Simulation summary

harmonic transition-state theory on rev-vdW-DF2 predicts that the reaction NiCl2* + Zn* → NiCl* + ZnCl* on Ni(111) (remark: this method missed its lab check on barriers; close to its periodic image, so may depend on the cell's size) has a log10 of the forward rate constant in s⁻¹ (200 °C, per site at unit coverages) of 7.2, a log10 of the forward rate constant in s⁻¹ (300 °C, per site at unit coverages) of 8.2, a log10 of the forward rate constant in s⁻¹ (400 °C, per site at unit coverages) of 8.9 and a log10 of the backward rate constant in s⁻¹ (300 °C, per site at unit coverages) of 10.9.